DFT results

Compound; Symmetry; Theory; Result
ordered Si0.25Ge0.75Cl2; Pm; HSE06+D3; "mean separation ⟨d⟩ between silicon and its 2 closest neighbors 2.033 Å; mean separation ⟨d⟩ between germanium and its 2 closest neighbors 2.140 Å"
Sn5SiC6; Cm; PBEsol; "mean separation ⟨d⟩ between silicon and its 2 closest neighbors 1.972 Å; mean separation ⟨d⟩ between tin and its 2 closest neighbors 2.243 Å"
Be2SiCN4; I2_12_12_1; r2SCAN; mean separation ⟨d⟩ between silicon and its 2 closest neighbors 1.713 Å